r2SCAN+rVV10 gives the band of the O-H stretch of hydrogen-bonded OH bonded to Si (3 modes per cell) at the reacting site before the step O-H* + HfCl4 → O-HfCl3* + HCl on α-quartz SiO2(10-10) with 7.6 vicinal silanols per nm² (lateral cell size 1.3 nm²) (remark: not checked against measurements) an infrared band strength per cell for out-of-plane polarisation of 1.6 km/mol.